At the ωB97M-V/SMD//B3LYP-D4 with no outer waters level, the aqueous conversion of [Bi(C2H3N3)(H2O)7]³⁺ (square antiprismatic, singlet, ligand bound by 1 ring N, protonated at ring N) to [Bi(C2H3N3)(H2O)8]³⁺ (capped square antiprismatic, singlet, ligand bound by 1 ring N, protonated at ring N) (balanced by liquid water; ligand, in any protonation state: 1,2,4-triazole) (remark: not checked against measurements) shows a standard Gibbs energy change (ΔG°, 25 °C) of 14.3 kJ mol⁻¹.
According to r²SCAN, carbon substituting for arsenic in zinc-blende gallium monoarsenide (charge -1, Td symmetry, local vibrational mode: the only one, 3-fold degenerate) has a ¹²C→¹³C isotope shift of the harmonic frequency for the defect's C atom of -20.7 1/cm.
At the ωB97M-V//r2SCAN+rVV10 level, the reaction O-H* + HfCp(NMe2)3 → O-Hf(C5H5)(NMe2)2* + HNMe2 (HfCp(NMe2)3 = (cyclopentadienyl)tris(dimethylamido)hafnium) at a full inhibitor layer of butyl(dimethylamino)dimethylsilane (bound by SiMe2(nBu)(NMe2) + H* → SiC6H15* + C2H7N; 2.5 per nm²), less one molecule per cell, on a-HfO2 with an OH site density of 6.7 sites/nm² (lateral cell area: 1.19 nm²) (remark: not checked against measurements; one patch of a glass that a learned potential made) shows a ΔE_TS (vs. separated reactants) of -0.24 eV, a reaction barrier from the adsorbed state of 0.86 eV, an inhibitor-induced shift in transition-state energy (inhibited minus uninhibited surface, each at its best site) of 1.57 eV, a reaction energy to the adsorbed products, relative to the separated reactants of -1.16 eV and a reaction energy from the separated reactants to the separated products of -1.07 eV.
At the PBEsol level, the band of the skeletal bend at N bonded to two C and Si (mixed with the skeletal bend at Si bonded to two C, N and O; one mode per cell) at the reacting site after the step O-H* + SiMe2(NMe2)2 → O-SiMe2(NMe2)* + HNMe2 on α-cristobalite SiO2(101) with 4.9 single silanols per nm² (1.6 nm² cell) (remark: such values missed their lab check in r2SCAN+rVV10; the product may have lower forms; less sure, as it couples to atoms that were held) shows a band position (harmonic approximation) of 420 1/cm.
According to r²SCAN, an O atom (bonded to 4 Zn; 2.97 Å from the defect) at interstitial H (charge -1; as H on metal; nearest metals Zn at 1.6 Å, Zn at 1.9 Å, Zn at 2.4 Å, Zn at 2.4 Å and Zn at 2.9 Å) in amorphous In-Zn oxide (In:Zn = 1:5) (remark: not checked against measurements; a learned potential made the glass; usually not the lowest form at this charge; without the cell's charged background, about 0.2 eV higher per unit of positive charge; with the core hole its sign may differ) has an initial-state contribution to the O 1s binding energy shift from the average over O atoms in the defect-free film of -0.03 eV and a defect-induced initial-state shift in the O 1s binding energy of the same atom of 0.19 eV.
According to transition-state theory with Eckart tunneling on r2SCAN-D4//ωB97X-D3(BJ), the gas-phase abstraction MoOF4 + CH3 → MoOF3 + CH3F (remark: not checked against measurements) has a log₁₀[k_∞(100 °C)/(cm³ molec⁻¹ s⁻¹)] of -15.1, a log₁₀[k_∞(200 °C)/(cm³ molec⁻¹ s⁻¹)] of -14.5, a log₁₀[k_∞(300 °C)/(cm³ molec⁻¹ s⁻¹)] of -14.0 and a log₁₀[k_∞(400 °C)/(cm³ molec⁻¹ s⁻¹)] of -13.7.
According to r²SCAN, an O atom (neighbours Ga at 1.84 Å (which has 4 O), Ga at 1.87 Å (4 O), In at 2.18 Å (6 O)) in low-density a-InGaZnO4 (ρ = 5.53 g/cm³) (quenched sample no. 4, free of defects) (remark: not checked against measurements; a learned potential made the glass) has an initial-state contribution to the O 1s binding energy shift from the average over O atoms in the defect-free film of 0.11 eV.
At the r2SCAN on r2SCAN+rVV10 geometries level, a surface Al atom (bonded to 4 O; 2.4 Å below the adsorbate-free surface's top heavy atom) beside reacted SiCl4 (split into Cl2Si (on O) and 2 × Cl (on Al)) on Al2O3 (amorphous, bare surface) (surface coverage 0.90 nm⁻²) (remark: one small patch, and a learned potential made the glass; other products may be lower) shows a ground-state QTAIM charge of Al of 2.48 e and a Bader atomic charge q(Al) in the core-hole final state, hole charge counted of 2.94 e.
According to PBEsol, a foreign Ag atom on the (111) crystal face of Cu (copper) [Fm-3m] (unreconstructed stepped (332) slab, type-B close-packed step edge with a triangular microfacet, terraces 11.7 Å across, 7.6 Å of step per Ag impurity, with Ag on an outermost-layer Cu site at the centre of the terrace taken as zero) (remark: not checked against measurements) has a relative energy of the solute on a step-edge Cu lattice site of -0.16 eV, a site energy of the solute embedded in the lower terrace in place of a top-layer copper atom at the step foot of 0.28 eV, a relative energy of the step-bound adatom configuration (additional Cu atom taken at the bulk energy per atom) of 0.04 eV and a site energy as a terrace adatom (extra Cu atom referenced to the bulk) of 0.56 eV.
According to r²SCAN, Ga on Si's site next to interstitial H in 4H-SiC [P63mc] (4H polytype, charge 0, C1 symmetry, atom: the defect's H, with 1 C and 1 Ga as neighbours) has a largest wavenumber from the one-atom partial Hessian (rest of the lattice frozen) of 2865 1/cm, a middle principal Einstein frequency of the atom with the rest of the lattice held fixed of 1259 1/cm and an Einstein wavenumber along the softest principal axis (all other atoms fixed) of 605 1/cm.
At the ωB97M-V/SMD//B3LYP-D4 with no outer waters level, ligand exchange in water ([Fe(CN)2(H2O)4]⁺ + CN⁻ ⇄ [Fe(CN)3(H2O)3] + H2O) (ligand, in any protonation state: cyanide) (remark: this method missed its lab check; the method's mean absolute error on like measurements is 8.1 log units) shows a binding constant expressed as log10 K at 25 °C of 16.0 and a Δ_rG° at 25 °C of -91.1 kJ mol⁻¹.
At the r2SCAN-D4//PBE0-D3(BJ) level, the gas-phase reaction PtMe2(cod) + HF → PtMeF(cod) + CH4 (cod: 1,5-cyclooctadiene) (remark: not checked against measurements) shows an enthalpy of reaction at 298 K of -61.4 kJ mol⁻¹.
According to r2SCAN+rVV10, ZrO2 in the polar orthorhombic Pca2_1 structure with Nb replacing 12.5% of the cations and 3.12% of the cation sites left empty for charge compensation (zero external stress, one special quasi-random Zr27Nb4O64 cell, domain-wall-free switching with interchange of the spacer and polar layers) (remark: this method missed its lab check; real films switch at far lower fields) has an intrinsic switching field from the maximum slope of the energy path, forward of 9.8 MV/cm and an E_c,int from the path's maximum slope, backward direction of 7.2 MV/cm.
According to RPBE ΔSCF on r2SCAN+rVV10 geometries, a C atom (bonded to 3 H and Ga, and to Ti of the surface) of intact adsorbed GaMe3 on bare TiN (100) substrate (surface coverage 0.86 nm⁻²) (remark: its lab check passed, but had no case like this; the hole is probably overscreened in this small cell) has a C 1s BE (vs. E_F, one-point calibration to experiment) of 284.55 eV.
At the ωB97M-V/SMD//B3LYP-D4 with no outer waters level, In(NH2OH)2(H2O)4³⁺ (aq) (octahedral, singlet, ligand bound by 2 O on N, protonated at amine N ×2; ligand, in any protonation state: hydroxylamine) shows an IAO partial charge of In of 1.67 e, an average net charge per NH2OH ligand from IAO population analysis of 0.28 e, a mean IAO charge of the aqua ligands of 0.19 e and an IAO charge on the most positive H of 0.448 e.
According to r2SCAN ΔSCF on r2SCAN+rVV10 geometries, a surface N atom (bonded to 5 W; level with the surface's top heavy atom; one of 8 alike) of bare tetragonal W2N(001), of the β-Mo2N type (remark: its lab check passed, but had no case like this; the surface is metastable, as it has a lower form) has a N 1s BE (vs. E_F, one-point calibration to experiment) of 398.32 eV, a nitrogen 1s core-electron binding energy shift (ΔCEBE) from the same level in the substrate of -0.12 eV, an initial-state N 1s chemical shift referenced to the substrate signal of 0.02 eV and a final-state component of the N 1s CLS (referenced to the substrate line) of -0.14 eV.
According to PBEsol, rutile-phase TiO2 containing 1 Mg in place of Ti and 1 vacant O site per 8 formula units (lowest-energy configuration found, (110) film under 0% biaxial strain, space group Cm, ideal rutile axes with a ≤ b) (remark: not checked against measurements; for one orientation of the dopants) has an a of 4.610 Å, a lattice parameter b of 4.610 Å, a unit cell parameter c of 2.974 Å, a formula-unit volume of 31.59 Å3 and a largest departure of a unit-cell angle from 90° of 1.6 deg.
At the transition-state theory on PBE0-D3(BJ) level, the gas-phase reaction Si(NHEt)(NMe2)3 → Si(NH2)(NMe2)3 + C2H4 (remark: not checked against measurements) shows a decadic logarithm of k∞ in s⁻¹ at a temperature of 200 °C of -18.2, a decadic logarithm of k∞ in s⁻¹ at a temperature of 300 °C of -12.7 and a decadic logarithm of k∞ in s⁻¹ at a temperature of 400 °C of -8.8.
According to transition-state theory on rev-vdW-DF2//r2SCAN+rVV10, bis(ethylcyclopentadienyl)ruthenium adsorbed on a full inhibitor layer of trichloro(propyl)silane (bound by Si(nPr)Cl3 + H* → SiC3H7Cl2* + HCl; 2.6 per nm²) on amorphous Si3N4 with 4.3 NH2 and 4.3 NH per nm² (1.16 nm² cell) (remark: not checked against measurements; one patch of a glass that a learned potential made; the slab has a lower form; with estimated vibrations) has an Arrhenius parameter E_a of molecular desorption at 250 °C of 0.70 eV, a log10 of the molecular desorption rate constant in s⁻¹ at 150 °C of 9.9, a log10 of the molecular desorption rate constant in s⁻¹ at 250 °C of 11.5 and a log10 of the molecular desorption rate constant in s⁻¹ at 350 °C of 12.6.
At the scalar-relativistic r2SCAN level, a free pair of neutral chlorine and osmium atoms (lowest-lying electronic state obtained) shows an energy of the next electron configuration found above the lowest at 1.4 Å separation of 0.12 eV, an energy of the next electron configuration found above the lowest at 1.5 Å separation of 0.38 eV, an energy of the next electron configuration found above the lowest at 1.6 Å separation of 0.57 eV, an energy of the next electron configuration found above the lowest at 1.8 Å separation of 0.67 eV and an energy of the next electron configuration found above the lowest at 2 Å separation of 0.47 eV.
At the rev-vdW-DF2 level, the elementary step SiHCH2CHCH2* + * → SiCH2CHCH2* + H* on NiSi2(111) with Si termination (remark: not checked against measurements) shows a reaction energy relative to isolated adsorbed species, without coadsorbate interactions of 0.15 eV.
At the HSE06 ΔSCF on r2SCAN+rVV10 geometries level, an F atom (bonded to Si of the surface; one of 2 alike) of reacted F2 (split into 2 × F (on Si)) on clean (100) surface of silicon with p(2×2) ordering of buckled dimers (surface coverage 0.85 nm⁻²) (remark: other products may be lower) shows a F 1s core ionization energy (relative to the vacuum level of the surface with no adsorbate, calibrated using one experimental peak) of 690.29 eV.
According to PBE0-D3(BJ)//ωB97X-D3(BJ), the gas-phase dissociative electron attachment e⁻ + SiMe3(NH2) → SiMe2(NH2)⁻ + CH3 (remark: not checked against measurements) has a 0 K thermochemical threshold energy of 3.11 eV.
At the r2SCAN+rVV10 with HSE06 band edges level, nitrogen substituting for selenium in orthorhombic germanium(II) selenide (remark: not converged with the cell's size; this method missed its lab check) shows a charge-state transition level (0/-) referenced to the VBM of 0.19 eV and a charge-state transition level (0/-) under the CBM of 1.16 eV.
According to RPBE, P impurity at the hcp Ru (11-24)[1-100] symmetric tilt GB (solute concentration per unit boundary area: 1.55 nm⁻²) (remark: the same calculation in r2SCAN missed its lab check) has a solute segregation energy from its most stable site in bulk Ru to the most favourable segregation site (negative for exothermic segregation) of -2.13 eV.
At the RPBE//rev-vdW-DF2 level, rock-salt VC [Fm-3m] (remark: not checked against measurements) shows a formation energy per atom of -0.41 eV atom⁻¹. When VC (Fm-3m) is measured, the formation enthalpy is -100.9 kJ/mol (NaCl type).
According to r2SCAN-D4//ωB97X-D3(BJ), the gas-phase ion-pair formation e⁻ + InMe(SiH3) → InMe⁺ + SiH3⁻ + e⁻ (remark: not checked against measurements) has a 0 K thermochemical threshold energy of 7.12 eV.
At the ωB97X-D3(BJ) level, the vapor-phase conversion of Pt(PF3)3 into PtH2(PF3)3 via H2 oxidative addition (remark: the path may end in a higher isomer of the product) shows a Hirshfeld charge on Pt in the product of 0.06 e.
According to a mean-field microkinetic model on rev-vdW-DF2 (worse than guessing on published processes), thermal TiSi2 ALD (first pulse: TiCl4, second pulse: Si3H8, substrate: Si-terminated TiSi2(111), Strukturbericht C54) (doses: 10 Pa for 2 s then 100 Pa for 10 s, with 5 s purges) (remark: this model missed its lab check; saturation is unsure, as dense layers rebuild the surface; no growth of TiSi2; that may be false, as this functional puts deposition too far uphill) has a net Si growth per cycle at 100 °C of 0.00 atoms/nm², a net Ti growth per cycle at 100 °C of 0.00 atoms/nm², a net Si growth per cycle at 200 °C of 0.011 atoms/nm², a net Ti growth per cycle at 200 °C of 0.0054 atoms/nm², a net Si growth per cycle at 300 °C of 0.037 atoms/nm² and a net Ti growth per cycle at 300 °C of 0.018 atoms/nm².
At the PBE0-D3(BJ)//ωB97X-D3(BJ) level, the gas-phase dissociative ionization e⁻ + TiCp → Ti + Cp⁺ + 2 e⁻ (remark: not checked against measurements; a ground state's spin is unsure) shows a 0 K thermochemical threshold energy of 12.03 eV.
At the B2GP-PLYP-D3(BJ)//ωB97X-D3(BJ) level, the process AlBr2(g) + e⁻ → AlBr(g) + Br⁺(g) + 2e⁻ (remark: not checked against measurements) shows a 0 K thermochemical threshold energy of 14.03 eV.
At the B2GP-PLYP-D3(BJ)//ωB97X-D3(BJ) level, the gas-phase dissociation MoF4(NH2) → MoF4 + NH2 (remark: not checked against measurements) shows a BDE at 0 K of 3.05 eV.